Calculated properties

With r2SCAN meta-GGA, we obtain for the (100) surface of WCrB (space group Immm) (7.6 Å film) a specific surface energy of 4.20 J/m². With DFT (PBEsol), we obtain for a molybdenum dopant on a tantalum site (next to 13 Mn and 3 Ta) in TaMn3 (space group P3m1, no. 156) (1 in 9) (remark: not the ground state; doubtful) an a of 4.687 Å, a cell parameter along the c axis of 7.718 Å, an average bond length at the dopant site (16 nearest neighbors) of 2.778 Å and a change in cell volume per atom of -0.495 %. Calculations on a zinc dopant on a tantalum site in Ta3Sn (space group Pm-3n, no. 223) (1 in 24) with r²SCAN+rVV10 yield an electronic DOS in a window of about ±0.4 eV centered on the Fermi energy of 0.751 states/eV per atom. Calculations on the (100) surface of Sc2As (space group P4/nmm, no. 129) (11.8 Å film) with r2SCAN meta-GGA yield a vacuum work function of 3.45 eV. With vdW-DF2, we obtain for a neutral oxygen interstitial in Ni2CuAl3 (space group P21/m, no. 11) (24-atom cell) an electronic DOS in a window of about ±0.4 eV centered on the Fermi energy of 0.289 states/eV per atom. Calculations on a neutral cesium vacancy defect in Cs2PbCl2At2 (space group I4/mmm, no. 139) (35-atom cell) with DFT-LDA yield a calculated width of the largest electronic gap close to EF of 2.072 eV and a calculated energy gap between occupied and unoccupied states of 0.000 eV. Calculations on the (10-11) surface of Co2ZnSn4 (space group R-3m, no. 166) (7.2 Å film) with HSE06 hybrid DFT yield an electronic DOS in a window of about ±0.2 eV centered on the Fermi energy of 0.448 states/eV per atom. Calculations on the (101) surface of Cr2CoB2 (space group P4/mbm, no. 127) (9.1 Å film) with r2SCAN meta-GGA yield a magnetic moment per atom of 0.98 μB per atom. With DFT-LDA, we obtain for the (10-10) surface of Ag3In (space group P63/mmc, no. 194) (10.2 Å film) a calculated VBM–CBM gap of 0.00 eV. Calculations on the (001) surface of thallium periodate (space group I41/a, no. 88) (12.6 Å film) with DFT (PBEsol) yield an EA of 5.45 eV. Calculations on the (110) surface of TaNi2Al3 (space group P4/mmm, no. 123) (4.0 Å film) with HSE06 hybrid DFT yield a calculated VBM–CBM gap of 0.00 eV. With r2SCAN meta-GGA, we obtain for the (100) surface of Co2Pd6Ni (space group Fmmm, no. 69) (5.7 Å film) a vacuum work function of 4.71 eV. Calculations on the (100) surface of Pd3In2As (space group Cmc21, no. 36) (5.8 Å film) with r2SCAN meta-GGA (remark: doubtful: the cells may differ in a second way, such as a distortion that only some of them made, so their differences needn't come from the stated change) yield an electronic DOS in a window of about ±0.2 eV centered on the Fermi energy of 0.471 states/eV per atom. With r2SCAN meta-GGA, we obtain for TiMn7In (space group Imm2) (remark: doubtful: it includes the strain energy of another functional's geometry) a formation energy of 0.21 eV/atom. With HSE06 hybrid DFT, we obtain for the (001) surface of MgV4S8 (space group F-43m, no. 216) (4.9 Å film) (remark: doubtful: the cells may be in different spin or electronic states, so their differences needn't come from the stated change) a highest spin magnetic moment among all atomic sites of 1.611 μ_B. With r2SCAN meta-GGA, we obtain for the (100) surface of CaRhIrSn2 (space group P4/nmm, no. 129) (4.4 Å film) (remark: doubtful) an electronic DOS in a window of about ±0.2 eV centered on the Fermi energy of 0.613 states/eV per atom. Calculations on CsSrBiBr6 (space group P312, no. 149) with DFT (PBEsol) yield a K0 of 9 GPa. Calculations on brownmillerite-type dicalcium aluminate with DD-RSH-CAM yield a calculated width of the largest electronic gap close to EF of 7.208 eV and a calculated energy gap between occupied and unoccupied states of 7.208 eV. Calculations on the (001) surface of NiCu (space group I41/amd, no. 141) (12.2 Å film) with HSE06 hybrid DFT yield an electronic DOS in a window of about ±0.2 eV centered on the Fermi energy of 0.174 states/eV per atom, a spin polarisation near the Fermi level of -8.74 % and a highest spin magnetic moment among all atomic sites of 0.946 μ_B. Calculations on the (110) surface of BaSr3Pd (space group Cmc21, no. 36) (14.8 Å film) with DFT (PBEsol) yield a mean NN distance of 2.976 Å and a shortest interatomic distance of 2.923 Å. Calculations on an iodine dopant on a bromine site in Cs2GeCl5Br (space group I4mm, no. 107) (1 in 4) with r2SCAN meta-GGA yield an a of 7.500 Å, a cell parameter along the c axis of 10.25 Å, an average distance from the dopant atom to the nearest neighboring atom of 2.718 Å and a change in cell volume per atom of 1.548 %. With HSE06 hybrid DFT, we obtain for MnFeNiGa (space group F-43m, no. 216) an electronic DOS in a window of about ±0.2 eV centered on the Fermi energy of 0.809 states/eV per atom, a spin polarisation near the Fermi level of -66.52 % and a highest spin magnetic moment among all atomic sites of 3.655 μ_B. With r2SCAN meta-GGA, we obtain for a germanium dopant on a phosphorus site (next to 8 K and 3 Rb) in RbK5P2 (space group P3m1, no. 156) (1 in 6) a net spin magnetic moment per cell of 1.04 μ_B. With r2SCAN meta-GGA, we obtain for the (110) surface of Sr3YZn4 (space group P4/mmm) (13.2 Å film) a mean NN distance of 3.129 Å, a film thickness t from the outermost nuclear positions of 11.27 Å and a shortest interatomic distance of 2.798 Å.